DFT results

We ran PBEsol on HSE06 geometries on a pair made of a copper interstitial defect and a calcium atom occupying an aluminum lattice site in alpha-aluminum oxide (R-3c) (charge -1, spin 1/2, about C3 symmetry, nucleus: O with 3 Al at 1.79 to 1.88 Å and 1 Cu at 2.10 Å, 2.46 Å from the atom with the most spin, mean of 3 alike) (remark: this charge is never the stable one; the sign means little, as η is near 1) and found that its quadrupole coupling eQVzz/h of ¹⁷O is 1.37 MHz.